Calculated properties

Task: estimate the HSE06 ΔSCF on r2SCAN+rVV10 geometries result for a surface O atom (bonded to 3 Hf; 1.2 Å below the surface's top heavy atom; one of 3 alike) of monoclinic HfO2(-111) hydroxylated to 2.3 bridged and 2.3 terminal OH groups/nm² (remark: its lab check passed, but had no case like this).
Answer: O 1s ionization potential (IP, relative to vacuum, aligned to one experimental line) 535.15 eV and EB(O 1s) − EB(substrate O 1s) -0.04 eV

Q: What does r2SCAN ΔSCF on r2SCAN+rVV10 geometries give for a surface O atom (bonded to Si, and to B of the adsorbate; 0.9 Å below the adsorbate-free surface's top heavy atom) beside reacted BCl3 (split into BCl2 (on O) and Cl (on Si)) on dried amorphous SiO2, with strained, exposed Si and 1.4 free OH per nm² (coverage 0.69 per nm²) (remark: its lab check passed, but had no case like this; one small patch, and a learned potential made the glass; the surface is metastable, as it has a lower form; other products may be lower)?
A: The BE(O 1s) relative to E_vac of the surface prior to adsorption (single-line experimental calibration) is 538.67 eV, the EB(O 1s) − EB(substrate O 1s) is 0.51 eV, the ΔBE_initial(O 1s) vs. substrate peak is 0.54 eV and the final-state contribution to the O 1s core-level shift relative to the substrate peak is -0.03 eV.